Calculated properties

At the r²SCAN level, nitrogen incorporated in place of oxygen in the amorphous InGaZnO4 network (in place of an O atom that had two Ga neighbors at 1.85 and 1.86 Å and one Zn neighbor at 2.11 Å) (remark: a learned potential made the glass; not checked against measurements, and a related check on crystals missed; one site in one model; includes a lasting rearrangement of the glass) shows a (-1/+1) defect level above the top of the valence band of 0.68 eV.
At the r2SCAN-D4//ωB97X-D3(BJ) level, dissociative electron capture by gaseous CHFI to give CHI + F⁻ (remark: not checked against measurements; a ground state's spin is unsure) shows an Eth (thermochemical, 0 K) of 1.83 eV.
At the r²SCAN level, an O atom (bonded to 3 Ga at 1.85 to 1.86 Å) in Ga2O3 in the amorphous state (pristine structure from quench run 4) (remark: such values missed their lab check; a learned potential made the glass) shows a ¹⁷O quadrupolar coupling constant C_Q of 5.86 MHz and an asymmetry parameter of the nuclear quadrupole interaction of 0.43.
At the transition-state theory on HSE06-D3(BJ)//r2SCAN+rVV10 level, the reaction H(g) + Cl* → HCl(g) (abstraction by a radical) at a surface Si atom at a step's edge on otherwise H-terminated 4H-SiC(000-1) with bilayer steps (neighbouring Si atom carrying H, lateral cell area 2.62 nm²) (remark: r2SCAN+rVV10 missed its lab check on barriers) shows a log10 of the reaction rate per free site in s⁻¹ from the gas at 1 Torr and 1100 °C of 3.4, a log10 of the reaction rate per free site in s⁻¹ from the gas at 1 Torr and 1350 °C of 3.8 and a log10 of the reaction rate per free site in s⁻¹ from the gas at 1 Torr and 1600 °C of 4.0.
According to PBEsol ΔSCF on r2SCAN+rVV10 geometries, a surface N atom (bonded to 2 Si, and to C of the adsorbate; 0.4 Å below the adsorbate-free surface's top heavy atom) beside intact adsorbed RuCp2 on beta-Si3N4 (0001) (clean surface) (areal coverage of 0.67 per square nanometer) (remark: its lab check passed, but had no case like this; the surface is metastable, as it has a lower form; partly dissociated, with a bond stretched by over 18%) has a N 1s binding energy (referenced to the vacuum level of the adsorbate-free surface, calibrated to one measured line) of 403.29 eV and an EB(N 1s) − EB(substrate N 1s) of 0.48 eV.
At the transition-state theory on rev-vdW-DF2//r2SCAN+rVV10 (no better than guessing on published processes) level, the initial uptake of Mo(CO)6 with no inhibitor on bare Mo(110) vs. AlN(0001) with θ(NH2) = 0.75 and θ(NH3) = 0.25 per top Al atom (at 10 Pa precursor) (remark: this method missed its lab check on sticking probabilities; first steps on ideal surfaces, not a film's selectivity; this approach missed its lab check on selectivity; uptake on Mo(110) may be too high) shows a lg of the substrate-to-substrate uptake rate ratio, Mo(110) divided by AlN, T = 150 °C of 17.5, a lg of the substrate-to-substrate uptake rate ratio, Mo(110) divided by AlN, T = 250 °C of 14.8 and a lg of the substrate-to-substrate uptake rate ratio, Mo(110) divided by AlN, T = 350 °C of 13.0.
According to PBE0-D3(BJ)//ωB97X-D3(BJ), gaseous Fe(C4H6)(CO)⁻ (quartet, anion of: (butadiene)(carbonyl)iron) (remark: the doublet is spin-contaminated, so the true gap may differ much) has a doublet-state electronic energy with respect to the quartet state of 0.42 eV.
At the optB88-vdW//rev-vdW-DF2 level, N2H4* → NH2NH* + H* on Rh(111) precovered with 6.0 Cl/nm² (slab area 1.01 × 10⁻¹⁴ cm² per cell) (remark: the same calculation in rev-vdW-DF2 missed its lab check on clean surfaces' barriers; any barrier to entering the layer is left out) shows an apparent activation energy relative to the gas-phase reactant of -0.55 eV.
At the r2SCAN-D4//ωB97X-D3(BJ) level, the reaction HN3(g) + e⁻ → NNN⁺(g) + H⁻(g) + e⁻ (parent molecule: hydrazoic acid) (remark: not checked against measurements) shows an Eth (thermochemical, 0 K) of 13.98 eV.
At the PBEsol on rescaled r2SCAN geometries level, an additional H atom in a-Ti35Al15N50 (in one cell, at the most stable site, with nearby atoms Al 1.84, Ti 1.92, Ti 2.06 Å away, without zero-point energy) (remark: not checked against measurements; a learned potential made the glass) shows an incorporation energy per atom at the most stable site (H2 gas reference) of -0.71 eV.
According to rev-vdW-DF2, a substitutional As atom in the topmost atomic layer of the stepped Ru(10-15) surface has an As z-coordinate relative to the top atoms of the clean slab (positive towards vacuum) of 0.05 Å, an As offset from the lattice site of 0.06 Å, a shortest d(As–Ru) of 2.59 Å, a Bader charge of the arsenic atom of -0.20 e and a Δr_max (host atoms) of 0.10 Å.
At the rev-vdW-DF2 level, the reaction IrO(cod)* → IrO* + cod* on Ir(211) (cod: 1,5-cyclooctadiene) (remark: this method missed its lab check) shows an activation energy (Ea) relative to the adsorbed reactant state of 0.93 eV.
According to transition-state theory on rev-vdW-DF2//r2SCAN+rVV10, the reaction O-Hf(NEtMe)(OH)2* + H2O → O-Hf(OH)3* + HNEtMe (co-reactant's ligand exchange; following O-H* + Hf(NEtMe)4 → O-Hf(NEtMe)3* + HNEtMe and then O-Hf(NEtMe)3* + H2O → O-Hf(NEtMe)2(OH)* + HNEtMe and then O-Hf(NEtMe)2(OH)* + H2O → O-Hf(NEtMe)(OH)2* + HNEtMe; the grafted Hf is bonded to one O and one OH of the surface) on α-cristobalite SiO2(101) surface with a single-silanol density of 4.9 nm⁻² (slab model with a 1.63 nm² lateral cell) (remark: r2SCAN+rVV10 missed its lab check on barriers) has a log10 of the rate constant in s⁻¹ from the adsorbed state at 100 °C of 11.6, a log10 of the rate constant in s⁻¹ from the adsorbed state at 200 °C of 11.7, a log10 of the rate constant in s⁻¹ from the adsorbed state at 300 °C of 11.8 and a log10 of the rate constant in s⁻¹ from the adsorbed state at 400 °C of 11.8.
According to B3LYP-D4/C-PCM with no outer waters, the [TeF(OH)3(H2O)] species in an aqueous medium (distorted square pyramid, spin multiplicity 1) has a highest vibrational wavenumber in the harmonic approximation of 3834 cm^-1.
According to r²SCAN, an In atom (bonded to 5 O; 3.00 Å from the defect) at an O vacancy (charge 0; the missing O was bonded to 4 In; nearest metals In at 1.8 Å, In at 2.0 Å, In at 2.6 Å, In at 3.0 Å and In at 3.7 Å) in In2O3 in the amorphous state (remark: such values missed their lab check, which had only other elements; a learned potential made the glass; it may ionize in a larger cell) has an indium-115 quadrupolar coupling C_Q of 306 MHz and an asymmetry parameter of the nuclear quadrupole interaction of 0.46.
According to scalar-relativistic r2SCAN, a free pair of neutral aluminum and krypton atoms (lowest state found, a positive value means Kr is the positive end of the dipole) has a dipole moment at R = 0.5 Å of 2.31 D, a dipole moment at R = 0.6 Å of 2.17 D, a dipole moment at R = 0.7 Å of 3.32 D, a dipole moment at R = 0.8 Å of 3.46 D, a dipole moment at R = 0.9 Å of 5.04 D and a dipole moment at R = 1 Å of 5.21 D.
According to harmonic transition-state theory on rev-vdW-DF2, loss of one Cl atom from adsorbed Nb(CH3)2Cl to the surface, forming Nb(CH3)2* and Cl*, on Si-terminated NbSi2(10-12) (remark: this method missed its lab check on barriers; a bond is so stretched that an adsorbate may be little more than its pieces) has a 300 °C reverse rate constant per site at unit coverages, log10(k/s⁻¹) of 8.5.
According to optB88-vdW//rev-vdW-DF2, the ligand detachment step W(N(CH3)2)2(ad) → W(N(CH3)2)(ad) + N(CH3)2(ad) on the (110) facet of W (remark: the same calculation in rev-vdW-DF2 missed its lab check) has an activation energy (Ea) relative to the adsorbed reactant state of 1.29 eV.
At the scalar-relativistic PBE0 level, an isolated pair of neutral C and In atoms (lowest electronic state found, relative to the separate atoms) (remark: not checked against measurements) shows a pair interaction energy at an interatomic distance of 1 Å of 48.09 eV, a pair interaction energy at an interatomic distance of 1.1 Å of 30.68 eV, a pair interaction energy at an interatomic distance of 1.2 Å of 19.33 eV, a pair interaction energy at an interatomic distance of 1.3 Å of 11.78 eV, a pair interaction energy at an interatomic distance of 1.4 Å of 6.728 eV and a pair interaction energy at an interatomic distance of 1.5 Å of 3.389 eV.
According to rev-vdW-DF2//r2SCAN+rVV10, the reaction C6H6 → C6H5* + H* (by C-H scission) on bare copper(111) (0.88 nm² of surface per supercell) (remark: not checked against measurements) has a ΔEr for forming the adsorbed products from the non-interacting reactants of 0.43 eV.
At the r2SCAN + Boltzmann transport with a constant mean free path level, Pd5ZnP (P4/mmm) (DFT-r2SCAN optimised crystal structure) (remark: this method missed its lab check) shows a low-field Hall coefficient R0 for H ∥ a at T = 295 K of 3.73 ×10⁻¹⁰ m³/C, a 295 K low-field ordinary Hall coefficient (B along c, electrons negative, holes positive) of -0.281 ×10⁻¹⁰ m³/C and a directional mean of the ordinary Hall coefficient for ωcτ ≪ 1 at 295 K (RH < 0 for electrons) of 2.39 ×10⁻¹⁰ m³/C.
According to ωB97M-V//ωB97X-D3(BJ), the gas-phase dissociative ionization e⁻ + IrF(CO) → Ir(CO) + F⁺ + 2 e⁻ (remark: not checked against measurements) has an Eth (thermochemical, 0 K) of 21.67 eV.
At the rev-vdW-DF2 level, the reaction SiHN(CH3)2* → SiN(CH3)2* + H* on Si-terminated ZrSi2(021) (axes c < a < b) shows a transition-state Si–H bond length for the bond being broken of 2.05 Å, an absolute value of the transition-state imaginary frequency, frozen slab of 692 cm^-1, a q_ads(TS), net Bader charge of -0.40 e and a change in forward activation energy on including zero-point energy of -0.09 eV.
At the r2SCAN+rVV10 with HSE06 band edges level, Mo_i in ordered In0.75Al0.25As (P-43m) (ordered alloy, at the chemical-potential limit that minimizes the defect formation energy, μ_Mo = -0.12 eV referenced to the element) (remark: a lower state may be missing; an unsure finite-size correction; not checked against measurements) shows an E_f(q = +4, EF = E_VBM) of 2.72 eV and an E_f(q = +3, EF = E_VBM) of 2.27 eV.